Computed values

1. RuCoTaSc [#99]: r2SCAN meta-GGA density of states at the Fermi energy 0.50 per eV per atom